Computed values

MACE-MPA-0 (machine-learned potential) predicts that Ba3SrIn2Ta2O12 in I4mm has a highest Γ-point phonon frequency of the simulation cell of 780.5 cm-1.
PBE+D3 gives an atomically thin sheet of Al1 B3 N4 a highest Γ-point phonon frequency of the simulation cell of 1282 cm-1.
PBE predicts that SiGe in Cmc21 has a highest Γ-point phonon frequency of the simulation cell of 399.1 cm-1.
PBEsol predicts that rock-salt PbSe in Fm-3m has a highest Γ-point phonon frequency of the simulation cell of 92.21 cm-1.
SevenNet-l3i5 (machine-learned potential) gives yttrium tantalum niobium oxide (Y2TaNbO8) in C222 a highest Γ-point phonon frequency of the simulation cell of 821.7 cm-1.
PBEsol gives ordered Ga0.5In1.5O3 in R3 a highest Γ-point phonon frequency of the simulation cell of 607.9 cm-1.
EAM (force field) gives intermetallic W3Au5 in Im-3m a highest Γ-point phonon frequency of the simulation cell of 177.0 cm-1.
Stillinger-Weber (force field) predicts that ordered Zn0.75Cd0.25S in P-43m has a highest Γ-point phonon frequency of the simulation cell of 464.4 cm-1.